With r2SCAN on r2SCAN+rVV10 geometries, we obtain for a surface Ga atom (bonded to 3 N, and to I of the adsorbate; 0.2 Å below the adsorbate-free surface's top heavy atom; one of 2 alike) beside intact adsorbed SiH2I2 on clean GaN(10$\bar{1}$0) surface (coverage 1.01 per nm²) (remark: at best metastable, as a reacted form is lower) a ground-state QTAIM charge of Ga of 1.50 e and a final-state partial charge on Ga from Bader analysis, including the charge of the core hole of 1.74 e.